Within DFT-r2SCAN, a Ga atom (bonded to 5 O; to 4 O without the defect; 3.30 Å from the defect) at an O vacancy (charge 0; the missing O was bonded to 2 In, 1 Ga and 1 Zn; nearest metals Zn at 1.8 Å, In at 1.9 Å, In at 2.7 Å, Ga at 3.3 Å and Ga at 3.5 Å) in non-crystalline InGaZnO4 formed by cooling at 270 kelvin per picosecond (remark: not checked against measurements; a learned potential made the glass; includes a lasting rearrangement of the glass; with the core hole its sign may differ) is found to have an initial-state Ga 1s binding-energy shift (relative to its element's mean in the defect-free film) of 0.12 eV and an initial-state Ga 1s binding-energy shift (relative to the same atom without the defect) of -0.11 eV.
RuO(OH) adsorbed on Ru(10-15) was studied in rev-vdW-DF2, where its net Bader charge on the adsorbate equals -0.82 e, its work function change on adsorption (one adsorbate per 1.35 nm²) equals 0.08 eV and its highest harmonic wavenumber of the adsorbate equals 3562 cm-1.
the reaction H2O2 + Si(OH)(SiH3)3 → Si(OH)(OOH)(SiH3)2 + SiH4 in aqueous solution (pure water as a continuum only, non-dissociated solutes at 1 mol/L) was studied in LC-ωPBE-D3(BJ)/SMD//B3LYP-D4 (remark: checked against only a few measurements), where its Gibbs energy of reaction at 25 °C equals -65.6 kJ/mol.
Within r2SCAN-D4//ωB97X-D3(BJ), gaseous InMe(PH3) (name: methyl(phosphine)indium) (remark: not checked against measurements; more diffuse functions might bind the anion more) is found to have an adiabatic electron affinity of 0.27 eV and an anion vertical detachment energy of 0.29 eV.